Calculated properties

compound, space group, system, functional, remark, result
β-Si3N4, #176, "complex formed by a Si antisite on the N site and C substituting for N, charge +1, spin 1/2, on the N site with 3 Si at a mean 1.73 Å and the N site with 3 Si at a mean 1.73 Å, about C1 symmetry, nucleus: N with 3 Si at 1.69 to 1.75 Å, 3.04 Å from the atom with the most spin", r2SCAN on HSE06 geometries, this charge is never the stable one; in a test radical the isotropic part was over 25% off the all-electron value, ¹⁴N isotropic hyperfine coupling constant 20.4 MHz; dipolar hyperfine coupling T of ¹⁴N (A∥ = A_iso + 2T) 5.07 MHz
w-AlN, -, "complex formed by Li substituting for Al and C substituting for N, charge 0, spin 1/2, about Cs symmetry, nucleus: N with 1 C at 1.55 Å and 3 Al at 1.87 to 2.04 Å, 1.55 Å from the atom with the most spin", DD-PBE0 on HSE06 geometries, this charge is never the stable one, ¹⁴N isotropic hyperfine coupling constant 0.69 MHz; dipolar hyperfine coupling T of ¹⁴N (A∥ = A_iso + 2T) 5.00 MHz; ¹⁴N nuclear quadrupole coupling constant 3.75 MHz; site spin magnetisation (Voronoi-cell integration) 0.087 electrons